Calculated properties

formula; symmetry; system; method; E_surf [J/m2]
PaV3O6; R3; (11-20) surface; r²SCAN; 1.51